DFT results

Compound & Symmetry & Functional & Formation energy [eV/atom] \\
\hline
K₂PbHfTe₄ & P2/m, monoclinic & hybrid DFT (HSE06) & -1.0 \\